Calculated properties

Within CCSD(T)//ωB97X-D3(BJ), O-atom loss on electron ionization of gaseous CrO₃ (products: CrO₂⁺ + O + 2 e⁻) (remark: not checked against measurements; some of this molecule's thresholds have a large triples correction) is found to have a reaction threshold energy from thermochemistry at 0 K of 14.26 eV.
Within B2GP-PLYP-D3(BJ)//ωB97X-D3(BJ), electron-impact ion-pair formation of P⁺ and S⁻ from gas-phase PS (remark: not checked against measurements) is found to have a reaction threshold energy from thermochemistry at 0 K of 12.72 eV.